Simulation summary

crystal & space group & theory & result \\
\hline
Sn5Bi & P6/mmm & DFT (r2SCAN) & Bi 6p orbital occupancy per atom 3.0; Bi 6p-band center vs. E_F (occupied states) -3.15 eV \\
La4W3N10 & I4/mmm & DFT (r2SCAN) & N 2p orbital occupancy per atom 4.0; N 2p-band center vs. E_F (occupied states) -2.84 eV \\
Ti3Nb3Si4 & Amm2 & DFT (r2SCAN) & Ti 3d orbital occupancy per atom 2.9; Ti 3d-band center vs. E_F (occupied states) -1.63 eV; Nb 4d orbital occupancy per atom 4.5; Nb 4d-band center vs. E_F (occupied states) -2.43 eV; Si 3p orbital occupancy per atom 2.9; Si 3p-band center vs. E_F (occupied states) -3.66 eV \\
Y2ScIn2 & P4/mbm & DFT (r2SCAN) & In 5p orbital occupancy per atom 2.6; In 5p-band center vs. E_F (occupied states) -1.52 eV \\
RbTmCl4 & C2/c & r²SCAN+rVV10 & Rb 4p orbital occupancy per atom 6.0; barycentre of the filled part of the Rb 4p band referenced to the valence band edge E_v -8.44 eV; Tm 5d orbital occupancy per atom 1.7; Cl 3p orbital occupancy per atom 5.5; barycentre of the filled part of the Cl 3p band referenced to the valence band edge E_v -1.40 eV \\
(NH4)2NaRh(NO2)6 & Fm-3 & DFT (r2SCAN) & O 2p orbital occupancy per atom 4.4; barycentre of the filled part of the O 2p band referenced to the valence band edge E_v -3.58 eV \\
2H-BaNiO3 & - & r²SCAN+U & Ba 5p orbital occupancy per atom 5.9; barycentre of the filled part of the Ba 5p band referenced to the valence band edge E_v -10.51 eV; Ni 3d orbital occupancy per atom 8.0; barycentre of the filled part of the Ni 3d band referenced to the valence band edge E_v -3.62 eV; O 2p orbital occupancy per atom 5.0; barycentre of the filled part of the O 2p band referenced to the valence band edge E_v -2.20 eV \\
MgMnV(PO4)2F2 & P1 & r²SCAN+U & O 2p orbital occupancy per atom 5.1; barycentre of the filled part of the O 2p band referenced to the valence band edge E_v -4.52 eV; F 2p orbital occupancy per atom 5.7; barycentre of the filled part of the F 2p band referenced to the valence band edge E_v -5.39 eV \\
MgCoO3 & Pnma & r²SCAN+U & Co 3d orbital occupancy per atom 6.9; barycentre of the filled part of the Co 3d band referenced to the valence band edge E_v -3.67 eV; O 2p orbital occupancy per atom 5.1; barycentre of the filled part of the O 2p band referenced to the valence band edge E_v -2.94 eV \\
BaAgGa2 & R-3m & DFT (r2SCAN) & Ba 5p orbital occupancy per atom 5.9; Ba 5p-band center vs. E_F (occupied states) -13.75 eV; Ag 4d orbital occupancy per atom 9.7; Ag 4d-band center vs. E_F (occupied states) -5.21 eV; Ga 4s orbital occupancy per atom 1.4; Ga 4s-band center vs. E_F (occupied states) -5.78 eV \\
RaReN3 & C2/c & DFT (r2SCAN) & Re 5d orbital occupancy per atom 4.4; barycentre of the filled part of the Re 5d band referenced to the valence band edge E_v -4.17 eV; N 2p orbital occupancy per atom 4.2; barycentre of the filled part of the N 2p band referenced to the valence band edge E_v -2.40 eV \\
K6Na3AlSb4 & P63/mmc & r²SCAN+rVV10 & K 3p orbital occupancy per atom 6.0; barycentre of the filled part of the K 3p band referenced to the valence band edge E_v -14.72 eV; Al 3p orbital occupancy per atom 2.2; Sb 5s orbital occupancy per atom 1.7; barycentre of the filled part of the Sb 5s band referenced to the valence band edge E_v -7.97 eV; Sb 5p orbital occupancy per atom 4.5 \\
auerbakhite (Tl2MnAs2S5) & - & DFT (r2SCAN) & Tl 6s orbital occupancy per atom 1.9; barycentre of the filled part of the Tl 6s band referenced to the valence band edge E_v -4.69 eV; Tl 6p orbital occupancy per atom 1.0; Mn 3d orbital occupancy per atom 5.3; barycentre of the filled part of the Mn 3d band referenced to the valence band edge E_v -2.66 eV; As 4s orbital occupancy per atom 1.7 \\
Mg5AgIn6 & Immm & DFT (r2SCAN) & Ag 4d orbital occupancy per atom 9.8; Ag 4d-band center vs. E_F (occupied states) -5.16 eV; In 5s orbital occupancy per atom 1.4; In 5s-band center vs. E_F (occupied states) -5.45 eV; In 5p orbital occupancy per atom 2.7; In 5p-band center vs. E_F (occupied states) -3.12 eV \\
Sb(SO4)2 & P-3m1 & r²SCAN+rVV10 & Sb 5s orbital occupancy per atom 1.3; Sb 5s-band center vs. E_F (occupied states) -7.81 eV; Sb 5p orbital occupancy per atom 1.1; Sb 5p-band center vs. E_F (occupied states) -8.93 eV; S 3p orbital occupancy per atom 1.2; S 3p-band center vs. E_F (occupied states) -7.80 eV \\
Ba2Au3In & Fmmm & DFT (r2SCAN) & Ba 5p orbital occupancy per atom 6.0; Ba 5p-band center vs. E_F (occupied states) -13.91 eV; Au 5d orbital occupancy per atom 9.8; Au 5d-band center vs. E_F (occupied states) -4.38 eV; In 5s orbital occupancy per atom 1.6; In 5s-band center vs. E_F (occupied states) -5.44 eV \\